Compound & Symmetry & Method & Mean density of states in a window of roughly ±0.4 eV centred on E$_F$ [states/eV per atom] \\
\hline
TaV6N7 & R-3 & rev-vdW-DF2 & 0.692 \\